Simulation summary

r2SCAN run on WCu₃ (space group P1̄) finished: cell volume per atom = 13 Å³ per atom
r²SCAN+rVV10 run on La3MoS6 (space group Pmc21) finished: crystal density = 5.20 g/cc, energy relative to competing phases = 52 meV/atom, cohesive energy = 5.80 eV atom⁻¹
r²SCAN+U run on La₄Ti₂ReO₁₂ (space group R3̄) finished: largest local moment = 1.33 μB, net magnetization = 0.00 T, energy by which FM order is favored over the best competing order = -24 meV per magnetic atom
r2SCAN run on Pd₂InF₇ (space group C222₁) finished: enthalpy of formation = -1.9 eV atom⁻¹
r²SCAN+U run on CrP₂O₇ (space group P2₁) finished: enthalpy of formation = -2.3 eV atom⁻¹
r²SCAN+rVV10 run on FeHfZrS₅ (space group P2/c) finished: DOS(E_F) = 0.10 per eV per atom
PBEsol run on Ti7Co3Zn2C7 (space group P4/mmm) finished: crystal density = 6.12 g/cc, energy relative to competing phases = 45 meV/atom, DOS(E_F) = 0.46 per eV per atom
r²SCAN+rVV10 run on CdTh3Pa2Te4 (space group P4/mmm), no spin finished: cell volume per atom = 27 Å³ per atom